Relaxed structures from a DFT study of an O vacancy near the interface of SiO2 on Si(111)

They can include metastable forms and reference structures, such as a clean host or a free molecule. Learned potentials proposed many of the starting structures, and made any amorphous part.

A periodic cell (H6O84Si182, charge +2), relaxed in r2SCAN:
272
Lattice="11.5491 0 0 0 13.3358 0 -0.2515 0.7446 30.4363" pbc="T T T"
Si 7.601 0.188 0.627
Si 9.548 3.625 0.566
Si 9.589 10.252 0.637
Si 11.434 0.27 0.675
Si 1.955 3.433 0.714
Si 0.041 6.894 0.688
Si 3.76 6.931 0.702
Si 1.856 10.269 0.696
Si 5.597 10.34 0.672
Si 3.776 0.381 0.76
Si 5.68 3.593 0.79
Si 7.626 6.843 0.817
Si 7.596 9.165 1.325
Si 7.655 2.454 1.381
Si 11.468 2.497 1.439
Si 1.855 12.513 1.428
Si 1.912 5.71 1.46
Si 9.631 5.81 1.478
Si 3.759 9.149 1.51
Si 11.502 9.13 1.467
Si 5.677 12.523 1.514
Si 9.543 12.462 1.463
Si 5.672 5.813 1.558
Si 3.836 2.498 1.734
Si 7.619 9.149 3.729
Si 7.647 2.461 3.77
Si 11.474 2.481 3.81
Si 1.876 5.765 3.824
Si 9.592 5.799 3.827
Si 11.479 9.131 3.817
Si 1.85 12.488 3.799
Si 9.546 12.468 3.816
Si 5.688 5.813 3.889
Si 3.776 9.142 3.851
Si 5.69 12.49 3.859
Si 3.793 2.478 4.022
Si 9.561 1.359 4.607
Si 7.651 4.69 4.589
Si 11.501 4.688 4.641
Si 1.857 8.007 4.603
Si 9.542 8.039 4.591
Si 5.721 8.052 4.623
Si 3.766 11.374 4.634
Si 7.627 11.352 4.601
Si 11.484 11.363 4.602
Si 1.834 1.354 4.659
Si 5.752 1.362 4.673
Si 3.788 4.715 4.716
Si 7.645 4.696 6.949
Si 1.839 1.348 7.014
Si 5.731 1.353 7.014
Si 9.556 1.355 6.968
Si -0.056 4.691 6.987
Si 3.785 4.703 7.042
Si 1.859 8.015 6.956
Si 5.718 8.041 6.98
Si 9.551 8.03 6.962
Si 7.633 11.346 6.963
Si 3.773 11.365 6.991
Si 11.477 11.359 6.961
Si 7.651 0.227 7.777
Si 11.465 0.234 7.792
Si 3.789 0.253 7.793
Si 1.86 3.579 7.795
Si 5.736 3.588 7.767
Si 9.563 3.583 7.753
Si -0.06 6.922 7.761
Si 3.79 6.935 7.779
Si 7.636 6.917 7.773
Si 1.847 10.237 7.756
Si 9.563 10.25 7.772
Si 5.71 10.26 7.781
Si 1.86 3.579 10.14
Si 5.74 3.584 10.109
Si 9.562 3.585 10.1
Si -0.047 6.919 10.119
Si 3.786 6.919 10.125
Si 7.633 6.918 10.139
Si 1.84 10.227 10.11
Si 9.564 10.249 10.138
Si 5.709 10.253 10.139
Si 7.637 13.557 10.126
Si 11.458 13.565 10.15
Si 3.785 0.249 10.158
Si 7.66 2.449 10.892
Si -0.075 2.469 10.899
Si 3.815 2.502 10.903
Si 1.878 5.801 10.938
Si 5.702 5.797 10.92
Si 9.582 5.814 10.888
Si 3.776 9.141 10.904
Si 7.644 9.149 10.932
Si 1.85 12.444 10.9
Si -0.07 9.127 10.959
Si 5.716 12.469 10.955
Si 9.539 12.461 10.978
Si 7.671 2.44 13.235
Si -0.073 2.468 13.24
Si 3.828 2.526 13.247
Si 9.6 5.816 13.23
Si 3.765 9.131 13.247
Si 1.836 12.423 13.245
Si 1.89 5.789 13.304
Si 5.691 5.782 13.276
Si -0.082 9.111 13.333
Si 7.647 9.15 13.292
Si 5.709 12.465 13.321
Si 9.505 12.464 13.351
Si 1.903 1.354 13.86
Si 7.68 4.684 13.919
Si 5.732 1.389 14.046
Si 5.71 8.028 13.98
Si 9.587 1.369 14.131
Si -0.045 4.682 14.056
Si 1.879 8.008 14.104
Si 9.533 8 14.138
Si 3.773 11.338 14.063
Si -0.108 11.352 14.095
Si 3.796 4.705 14.225
Si 7.597 11.335 14.22
Si 1.939 1.326 16.14
Si 7.704 4.659 16.216
Si 5.7 8.017 16.295
Si 5.726 1.404 16.386
Si -0.027 4.685 16.406
Si 3.73 11.322 16.411
Si 11.372 11.341 16.449
Si 9.604 1.389 16.516
Si 9.507 7.934 16.522
Si 1.881 7.992 16.464
Si 7.541 11.307 16.642
Si 3.806 4.696 16.679
Si 1.762 10.241 17.15
Si 0.082 13.605 17.083
Si 3.814 13.572 17.063
Si 1.833 3.436 17.174
Si 5.876 3.632 17.211
Si 7.504 6.795 17.159
Si -0.044 6.888 17.239
Si 7.62 13.627 17.193
Si 9.592 3.663 17.262
Si 5.552 10.129 17.326
Si 9.496 10.144 17.341
Si 3.881 7.013 17.358
H 3.765 13.617 18.542
O 1.536 2.985 18.741
O 7.063 6.484 18.732
O 0.548 13.777 18.658
O 7.44 0.546 18.806
O 6.359 3.86 18.779
O 1.6 10.256 18.772
O 9.589 3.908 18.898
O 5.214 9.816 18.926
O 4.187 7.375 18.954
O 9.541 9.914 18.98
Si 1.197 1.626 19.563
Si 0.033 6.77 19.592
Si 6.847 5.148 19.689
Si 4.528 8.679 19.901
H 1.035 5.767 20.014
O 10.088 6.254 20.091
O 0.511 8.246 20.147
O 7.97 11.673 20.057
Si 9.194 4.863 20.191
Si 1.567 9.492 20.196
Si 8.032 13.28 20.172
O 2.534 1.07 20.271
Si 8.891 10.387 20.391
O 9.541 13.789 20.378
O 3.099 9.099 20.528
O 0.105 1.938 20.702
O 5.543 5.332 20.667
O 7.971 9.261 21.082
O 5.528 8.472 21.175
O 1.104 10.591 21.274
O 10.04 10.768 21.433
O 7.185 13.786 21.409
Si 10.656 0.905 21.45
O 4.768 1.435 21.543
O 9.607 4.13 21.571
Si 3.168 1.491 21.692
O -0.1 12.915 21.914
Si -0.12 11.303 22.033
O 2.694 2.996 22.063
Si 6.701 9.164 22.086
Si 5.302 5.501 22.263
Si 6.021 0.893 22.394
O 1.544 7.043 22.533
O 6.258 10.618 22.637
O 10.07 1.789 22.68
O 6.763 6.058 22.681
O 4.049 6.448 22.71
Si 10.324 3.399 22.826
O 0.347 3.701 22.914
H 0.778 7.467 22.927
O 2.637 13.828 22.856
O 5.163 4.105 23.06
O 5.539 12.999 23.288
O 6.629 2.002 23.382
Si 1.871 3.491 23.375
O 7.117 8.399 23.472
Si 2.641 6.416 23.552
O -0.034 10.877 23.574
O 2.409 4.878 23.944
Si 6.003 11.595 23.897
Si 7.078 6.881 24.026
Si 6.01 3.268 24.146
O 9.739 3.972 24.21
Si 2.177 0.785 24.39
O 2.096 2.394 24.553
O 8.464 6.317 24.67
O 0.684 13.591 24.651
O 7.237 4.045 24.828
O 4.782 11.141 24.842
O 7.314 11.771 24.848
H 9.799 13.06 24.88
O 5.819 6.592 25.031
O 2.457 7.172 24.992
Si 0.707 10.612 24.973
O 2.273 10.97 24.962
Si 8.66 4.747 25.101
O 5.003 2.848 25.34
O 0.623 9.033 25.254
O 3.232 13.369 25.373
Si 3.503 11.78 25.599
Si 11.054 13.053 25.625
Si 1.515 7.95 26.054
O -0.024 11.551 26.07
Si 7.537 12.002 26.436
Si 5.737 6.268 26.621
O 9.074 4.649 26.659
O 7.553 13.574 26.816
Si 5.076 3.247 26.906
O 0.381 7.139 26.919
O 8.93 11.3 26.88
O 10.902 13.982 26.93
O 5.77 4.707 27.029
O 7.052 7.019 27.144
O 2.48 8.626 27.17
O 3.74 11.546 27.192
O 4.383 6.839 27.257
O 6.36 11.316 27.277
O 3.615 3.294 27.569
O 5.917 2.13 27.705
O 10.94 3.154 27.829
O 10.645 9.376 27.761
O 1.552 1.732 27.907
O 8.486 2.419 27.902
Si 9.428 3.714 27.924
Si 7.3 1.352 27.955
Si -0.05 1.646 28.027
Si 10.935 7.788 28.027
Si 3.774 8.124 27.996
O 4.883 9.289 28.014
Si 4.996 10.898 27.988
O 9.497 7.049 28.056
Si 9.32 10.271 28.058
O 8.084 9.231 28.243
Si 7.998 7.618 28.267
Si 2.677 2.601 28.668
O 9.25 4.47 29.354
O 9.49 11.103 29.437
O 7.272 14.029 29.436
O 11.079 1.056 29.477
O 0.033 7.615 29.5
O 3.391 7.709 29.505
O 5.046 11.395 29.522
O 3.514 1.555 29.601
O 1.978 3.777 29.567
H 1.624 10.974 29.641
H 5.263 4.349 29.746
O 7.316 7.198 29.66

A periodic cell (H6O84Si182, charge +2), relaxed in r2SCAN:
272
Lattice="11.5491 0 0 0 13.3358 0 -0.2515 0.7446 30.4363" pbc="T T T"
Si 9.546 3.619 0.534
Si 7.625 0.209 0.635
Si 11.448 0.278 0.633
Si 9.583 10.272 0.644
Si 1.966 3.466 0.726
Si 1.854 10.28 0.693
Si 5.603 10.347 0.654
Si 3.797 0.405 0.771
Si 5.677 3.613 0.817
Si 0.031 6.911 0.788
Si 3.773 6.917 0.779
Si 7.594 6.857 0.857
Si 7.586 9.181 1.322
Si 7.65 2.471 1.378
Si 11.468 2.505 1.399
Si 1.86 12.529 1.399
Si 1.901 5.722 1.514
Si 9.6 5.806 1.467
Si 3.757 9.16 1.494
Si 11.49 9.161 1.481
Si 5.684 12.531 1.485
Si 9.556 12.482 1.456
Si 5.666 5.811 1.631
Si 3.824 2.514 1.748
Si 7.614 9.183 3.725
Si 7.647 2.486 3.77
Si 11.474 2.506 3.786
Si 9.579 5.815 3.824
Si 3.773 9.171 3.84
Si 11.477 9.171 3.826
Si 1.851 12.517 3.78
Si 5.695 12.513 3.84
Si 9.556 12.499 3.812
Si 1.874 5.789 3.868
Si 5.689 5.832 3.948
Si 3.793 2.507 4.037
Si 1.824 1.38 4.637
Si 9.559 1.387 4.593
Si 7.647 4.705 4.603
Si 11.483 4.706 4.634
Si 1.849 8.041 4.598
Si 5.713 8.085 4.617
Si 9.531 8.064 4.559
Si 3.761 11.4 4.607
Si 7.626 11.385 4.585
Si 11.484 11.398 4.596
Si 5.745 1.381 4.657
Si 3.777 4.733 4.741
Si 9.541 8.076 6.926
Si 1.831 1.383 6.997
Si 5.728 1.382 7.001
Si 9.555 1.393 6.96
Si 7.643 4.723 6.96
Si 11.479 4.725 6.986
Si 1.851 8.064 6.954
Si 5.712 8.091 6.971
Si 3.769 11.401 6.97
Si 7.634 11.393 6.952
Si 11.478 11.402 6.955
Si 3.778 4.737 7.062
Si 7.63 6.958 7.731
Si 11.463 6.967 7.721
Si 9.557 10.289 7.746
Si 3.776 0.283 7.762
Si 7.643 0.269 7.767
Si 11.458 0.272 7.777
Si 1.842 3.61 7.78
Si 5.724 3.612 7.757
Si 9.553 3.611 7.755
Si 3.781 6.979 7.755
Si 1.839 10.285 7.751
Si 5.704 10.308 7.761
Si 3.777 0.282 10.128
Si 7.632 0.278 10.124
Si 11.454 0.274 10.139
Si 1.847 3.622 10.128
Si 5.729 3.617 10.1
Si 9.551 3.622 10.106
Si -0.084 6.987 10.077
Si 3.782 6.982 10.098
Si 7.634 6.979 10.091
Si 1.835 10.287 10.114
Si 5.71 10.315 10.122
Si 9.563 10.303 10.116
Si 5.705 5.848 10.839
Si 1.838 5.873 10.836
Si -0.085 2.505 10.887
Si 3.794 2.52 10.865
Si 7.639 2.498 10.9
Si 9.556 5.857 10.853
Si -0.085 9.183 10.945
Si 3.775 9.201 10.877
Si 7.64 9.202 10.894
Si 1.838 12.508 10.905
Si 5.706 12.526 10.943
Si 9.529 12.509 10.956
Si -0.085 2.506 13.236
Si 3.813 2.532 13.213
Si 1.827 5.899 13.182
Si 5.726 5.855 13.182
Si 9.551 5.873 13.202
Si 3.783 9.208 13.22
Si 7.648 2.502 13.254
Si -0.093 9.189 13.336
Si 7.657 9.215 13.255
Si 1.83 12.488 13.268
Si 5.703 12.536 13.319
Si 9.505 12.52 13.331
Si 1.877 1.42 13.924
Si -0.072 4.742 13.948
Si 3.748 4.789 13.893
Si 5.721 8.08 13.914
Si 7.646 4.737 13.957
Si 1.886 8.092 14.043
Si 5.714 1.446 14.087
Si 9.559 1.417 14.109
Si 9.516 8.043 14.108
Si 3.77 11.403 14.057
Si 11.426 11.428 14.108
Si 7.589 11.394 14.185
Si 5.774 8.078 16.235
Si 1.927 1.366 16.27
Si 7.662 4.729 16.291
Si -0.107 4.783 16.312
Si 3.764 4.837 16.257
Si 1.861 8.13 16.416
Si 3.744 11.388 16.412
Si 9.575 1.441 16.49
Si 5.708 1.474 16.459
Si 9.494 7.999 16.497
Si 11.374 11.453 16.478
Si 7.553 11.37 16.606
Si 1.847 3.638 16.714
Si 5.669 3.778 17.044
Si 3.87 7.067 17.093
Si 3.821 13.613 17.144
Si 9.556 3.691 17.218
Si 7.514 6.849 17.249
Si -0.039 6.971 17.156
Si 1.757 10.363 17.16
Si 0.01 13.721 17.186
Si 7.615 13.668 17.228
Si 5.573 10.169 17.253
Si 9.497 10.198 17.295
O 5.461 4.415 18.581
H 3.766 13.584 18.622
O 0.375 0.627 18.783
O 1.603 10.394 18.795
O 7.53 0.466 18.861
O 9.598 3.955 18.853
O 7.026 6.548 18.858
O 4.5 7.128 18.914
O 5.275 9.725 18.854
O 9.538 9.823 18.905
Si 5.637 5.831 19.325
H 1.981 6.211 19.36
Si 0.599 6.765 19.39
O 0.461 3.216 19.538
Si 0.931 1.685 19.872
Si 4.621 8.647 19.861
Si 10.729 4.14 20.012
O 2.526 1.532 20.114
O 11.19 5.689 20.146
O 0.638 8.24 20.093
Si 1.615 9.537 20.159
O 8.347 11.683 20.195
O 3.133 8.98 20.315
Si 8.116 13.269 20.256
Si 8.985 10.219 20.371
O 9.501 0.685 20.578
O 5.166 5.516 20.799
O 7.87 9.207 20.938
O 5.497 8.441 21.195
O 0.331 1.338 21.31
O 1.182 10.565 21.326
O 10.11 3.713 21.431
O 10.184 10.119 21.422
O 7.098 13.588 21.423
O 4.764 1.399 21.454
Si 3.175 1.594 21.615
Si 10.53 0.652 21.827
Si 6.712 9.161 22.062
Si -0.184 10.937 22.134
O 2.791 3.055 22.197
O 10.882 12.471 22.174
Si 5.964 0.827 22.375
Si 5.189 5.55 22.416
O 1.436 6.707 22.644
O 6.308 10.641 22.559
O 6.678 6.107 22.677
O 2.638 13.811 22.679
Si 10.455 3.216 22.946
H 0.539 6.879 22.939
O 10.027 1.635 23.021
O 3.959 6.46 22.953
O 5.159 4.1 23.098
O 0.456 3.438 23.235
O 6.594 1.967 23.314
O 5.461 12.964 23.311
O 7.144 8.424 23.448
Si 2.011 3.361 23.591
O -0.013 10.484 23.641
Si 2.549 6.283 23.751
Si 6.009 11.559 23.868
O 9.729 4.109 24.047
Si 7.069 6.907 24.022
Si 6.036 3.227 24.139
O 2.473 4.745 24.227
Si 2.246 0.607 24.264
O 0.722 13.463 24.483
O 2.318 2.177 24.641
O 8.453 6.339 24.645
O 7.284 4.009 24.767
O 4.817 10.946 24.758
O 7.312 11.763 24.819
H 9.854 12.973 24.898
O 2.303 10.682 24.955
Si 8.674 4.767 25.052
O 5.837 6.621 25.051
O 2.335 7.091 25.131
Si 0.718 10.429 25.067
O 3.252 13.104 25.201
O 5.07 2.793 25.355
O 0.519 8.918 25.521
Si 3.527 11.544 25.534
Si 11.144 13.006 25.575
O 0.069 11.522 26.062
Si 1.444 7.832 26.251
Si 7.542 11.944 26.423
O 9.135 4.644 26.592
Si 5.768 6.25 26.638
O 11.06 0.662 26.834
O 7.54 13.506 26.83
Si 5.125 3.228 26.917
O 8.934 11.23 26.858
O 5.848 4.679 26.989
O 0.324 7 27.094
O 3.76 11.403 27.131
O 7.076 7.008 27.161
O 6.358 11.216 27.218
O 4.399 6.772 27.275
O 2.456 8.509 27.315
O 3.666 3.328 27.573
O 5.944 2.106 27.726
O 8.517 2.388 27.746
O 10.966 3.145 27.783
O 10.61 9.317 27.835
Si 7.336 1.328 27.94
O 1.609 1.776 27.927
Si 9.447 3.689 27.868
Si 0.011 1.651 27.996
Si 5.015 10.813 27.979
Si 3.798 8.029 28.075
O 4.895 9.207 28.059
Si 9.299 10.243 28.089
O 9.447 7.013 28.226
Si 10.889 7.736 28.161
Si 7.948 7.61 28.344
O 8.052 9.221 28.293
Si 2.724 2.655 28.69
O 9.22 4.399 29.311
O 7.363 0.725 29.436
O 11.09 1.04 29.422
O 9.466 11.123 29.434
O 5.071 11.378 29.485
O 3.561 1.609 29.615
O 2.02 3.84 29.568
O 0.038 7.618 29.601
O 3.468 7.587 29.578
H 1.612 10.973 29.637
O 7.189 7.21 29.697
H 5.256 4.41 29.774

A periodic cell (H6O84Si182, charge +1, net moment 1 μB), relaxed in r2SCAN:
272
Lattice="11.5491 0 0 0 13.3358 0 -0.2515 0.7446 30.4363" pbc="T T T"
Si 9.548 3.62 0.539
Si 7.623 0.21 0.637
Si 11.449 0.28 0.633
Si 9.584 10.274 0.643
Si 1.966 3.47 0.728
Si 1.856 10.282 0.69
Si 5.605 10.35 0.654
Si 3.797 0.407 0.771
Si 5.677 3.616 0.818
Si 0.033 6.914 0.788
Si 3.776 6.919 0.781
Si 7.596 6.86 0.857
Si 7.586 9.183 1.32
Si 7.649 2.472 1.38
Si 11.468 2.506 1.401
Si 1.859 12.531 1.398
Si 1.901 5.725 1.514
Si 9.6 5.808 1.467
Si 3.757 9.163 1.491
Si 11.49 9.165 1.477
Si 5.683 12.533 1.487
Si 9.555 12.485 1.453
Si 5.667 5.813 1.632
Si 3.823 2.515 1.748
Si 7.616 9.184 3.724
Si 7.649 2.487 3.772
Si 11.476 2.506 3.788
Si 9.582 5.816 3.824
Si 3.776 9.172 3.838
Si 11.48 9.172 3.823
Si 1.853 12.518 3.78
Si 5.697 12.514 3.841
Si 9.557 12.5 3.811
Si 1.876 5.789 3.868
Si 5.692 5.833 3.949
Si 3.795 2.508 4.037
Si 1.826 1.38 4.639
Si 9.56 1.387 4.594
Si 7.649 4.705 4.605
Si 11.484 4.706 4.635
Si 1.85 8.042 4.596
Si 5.713 8.087 4.614
Si 9.534 8.066 4.555
Si 3.762 11.401 4.608
Si 7.627 11.386 4.585
Si 11.485 11.399 4.595
Si 5.746 1.382 4.659
Si 3.779 4.734 4.741
Si 1.854 8.062 6.95
Si 9.546 8.077 6.921
Si 1.834 1.383 6.999
Si 5.731 1.383 7.003
Si 9.558 1.393 6.961
Si 7.647 4.723 6.962
Si 11.482 4.723 6.987
Si 5.714 8.091 6.968
Si 3.772 11.401 6.971
Si 7.637 11.393 6.953
Si 11.481 11.403 6.954
Si 3.781 4.737 7.062
Si 7.635 6.962 7.724
Si 11.466 6.967 7.72
Si 1.842 10.281 7.748
Si 9.561 10.289 7.746
Si 3.779 0.283 7.765
Si 7.646 0.269 7.769
Si 11.46 0.273 7.78
Si 1.845 3.61 7.784
Si 5.727 3.612 7.76
Si 9.556 3.61 7.759
Si 3.783 6.979 7.756
Si 5.706 10.307 7.762
Si 3.779 0.284 10.13
Si 7.636 0.278 10.126
Si 11.459 0.277 10.141
Si 1.85 3.621 10.13
Si 5.732 3.616 10.102
Si 9.557 3.621 10.11
Si -0.081 6.984 10.076
Si 3.784 6.979 10.099
Si 7.641 6.979 10.078
Si 1.839 10.285 10.109
Si 5.713 10.314 10.124
Si 9.568 10.304 10.116
Si 1.839 5.871 10.844
Si 5.718 5.853 10.831
Si -0.08 2.505 10.899
Si 3.796 2.522 10.876
Si 7.643 2.499 10.903
Si 9.555 5.859 10.852
Si -0.081 9.181 10.944
Si 3.777 9.198 10.876
Si 7.644 9.2 10.891
Si 1.842 12.5 10.902
Si 5.708 12.527 10.944
Si 9.533 12.51 10.957
Si -0.07 2.509 13.245
Si 3.808 2.539 13.221
Si 1.825 5.887 13.186
Si 5.729 5.854 13.167
Si 9.563 5.863 13.197
Si 3.784 9.205 13.221
Si 7.651 2.502 13.258
Si -0.091 9.189 13.336
Si 7.662 9.214 13.254
Si 1.835 12.495 13.259
Si 5.705 12.539 13.321
Si 9.509 12.524 13.333
Si 1.883 1.408 13.949
Si 3.762 4.803 13.9
Si 5.725 8.077 13.905
Si -0.077 4.742 13.979
Si 7.65 4.742 13.951
Si 1.885 8.084 14.04
Si 9.567 1.422 14.109
Si 5.712 1.451 14.087
Si 9.521 8.035 14.104
Si -0.116 11.43 14.103
Si 3.77 11.403 14.052
Si 7.592 11.394 14.179
Si 3.748 4.813 16.235
Si 5.776 8.076 16.227
Si 1.935 1.412 16.271
Si -0.049 4.747 16.322
Si 7.672 4.723 16.285
Si 1.859 8.118 16.415
Si 3.746 11.392 16.407
Si 9.584 1.448 16.492
Si 5.706 1.474 16.461
Si 9.505 7.992 16.496
Si 11.381 11.462 16.474
Si 7.556 11.369 16.601
Si 1.891 3.64 16.966
Si 5.666 3.789 17.029
Si 3.872 7.042 17.055
Si 1.76 10.355 17.144
Si 3.806 13.619 17.136
Si 9.579 3.707 17.214
Si 7.517 6.846 17.236
Si -0.038 6.941 17.152
Si 5.573 10.166 17.243
Si 0.034 13.736 17.177
Si 7.621 13.672 17.215
Si 9.504 10.197 17.281
O 5.471 4.41 18.578
H 3.781 13.573 18.616
O 0.359 0.641 18.787
O 7.026 6.55 18.849
O 5.272 9.722 18.847
O 1.603 10.388 18.782
O 9.579 3.958 18.859
O 4.502 7.126 18.914
O 9.539 9.833 18.898
O 7.537 13.793 18.854
Si 5.636 5.83 19.31
H 1.964 6.203 19.399
Si 0.584 6.758 19.392
O 0.418 3.213 19.622
Si 4.614 8.637 19.846
Si 0.917 1.685 19.885
Si 10.687 4.151 20.034
O 2.515 1.535 20.119
O 0.628 8.24 20.092
Si 1.609 9.533 20.145
O 11.159 5.699 20.163
O 8.347 11.681 20.212
Si 8.119 13.268 20.249
O 3.129 8.978 20.311
Si 8.982 10.214 20.362
O 9.502 0.684 20.582
O 5.169 5.514 20.791
O 7.862 9.205 20.926
O 5.487 8.441 21.19
O 0.343 1.292 21.328
O 1.172 10.569 21.309
O 10.175 10.1 21.423
O 7.099 13.595 21.416
O 4.763 1.403 21.45
O 10.045 3.734 21.453
Si 3.173 1.596 21.61
Si 10.525 0.637 21.833
Si 6.705 9.156 22.049
Si 11.357 10.925 22.125
O 2.797 3.056 22.201
O 10.848 12.451 22.194
Si 5.963 0.828 22.365
Si 5.188 5.546 22.402
O 1.441 6.733 22.647
O 6.305 10.635 22.56
O 6.678 6.098 22.674
O 2.649 13.815 22.685
Si 10.437 3.214 22.945
H 0.54 6.901 22.934
O 10.025 1.63 23.023
O 3.961 6.453 22.953
O 5.156 4.098 23.093
O 0.445 3.446 23.196
O 6.589 1.963 23.316
O 5.462 12.963 23.302
O 7.144 8.418 23.436
Si 1.994 3.365 23.578
O -0.003 10.464 23.629
Si 2.548 6.286 23.748
Si 6.008 11.559 23.861
Si 7.069 6.904 24.013
Si 6.029 3.226 24.134
O 9.739 4.085 24.084
O 2.45 4.749 24.22
Si 2.241 0.613 24.262
O 0.721 13.454 24.476
O 2.287 2.184 24.639
O 8.453 6.331 24.638
O 7.278 4.007 24.765
O 4.815 10.957 24.759
O 7.31 11.764 24.816
H 9.848 12.981 24.898
O 5.84 6.624 25.049
O 2.303 10.691 24.957
Si 8.669 4.761 25.058
O 2.344 7.088 25.136
Si 0.719 10.427 25.058
O 3.247 13.116 25.207
O 5.061 2.797 25.35
O 0.527 8.917 25.521
Si 3.526 11.556 25.534
Si 11.142 13.004 25.569
O 0.058 11.516 26.05
Si 1.45 7.831 26.252
Si 7.54 11.945 26.419
O 9.114 4.649 26.604
Si 5.771 6.253 26.634
O 11.067 0.657 26.832
O 7.538 13.506 26.829
Si 5.121 3.231 26.912
O 8.932 11.231 26.854
O 5.845 4.681 26.985
O 0.327 7.001 27.093
O 3.76 11.411 27.131
O 7.08 7.006 27.159
O 6.357 11.218 27.215
O 4.403 6.778 27.273
O 2.457 8.51 27.318
O 3.664 3.331 27.573
O 5.942 2.108 27.718
O 8.516 2.384 27.752
O 10.96 3.144 27.771
O 10.61 9.318 27.829
Si 7.332 1.327 27.94
O 1.608 1.782 27.925
Si 9.442 3.688 27.872
Si 0.009 1.653 27.993
Si 5.014 10.818 27.98
Si 3.801 8.031 28.077
O 4.894 9.212 28.057
Si 9.299 10.244 28.086
O 9.449 7.014 28.225
Si 10.891 7.738 28.16
Si 7.95 7.61 28.343
O 8.052 9.221 28.286
Si 2.723 2.659 28.691
O 9.223 4.397 29.314
O 7.352 0.724 29.435
O 11.088 1.046 29.419
O 9.465 11.124 29.43
O 5.073 11.384 29.483
O 3.559 1.611 29.613
O 2.018 3.844 29.567
O 0.041 7.622 29.599
O 3.473 7.587 29.578
H 1.613 10.978 29.634
O 7.19 7.213 29.694
H 5.255 4.412 29.773
